Calculated properties

Task: estimate the G₀W₀@r2SCAN, with spin-orbit coupling where it matters, at 300 K result for Na₄CdP₂ (space group R3̄m).
Answer: electron DOS effective mass (G0W0) 0.22 m_0

Task: estimate the G₀W₀@r2SCAN, with spin-orbit coupling where it matters, at 300 K result for TlYTe₄ (space group P4/nbm) (start: r²SCAN, carriers: electrons).
Answer: electron DOS effective mass (G0W0) 1.08 m_0

Task: estimate the G₀W₀@r2SCAN, with spin-orbit coupling where it matters, at 300 K result for 2H-LiNbSe₂ (space group P6₃/mmc).
Answer: electron DOS effective mass (G0W0) 1.87 m_0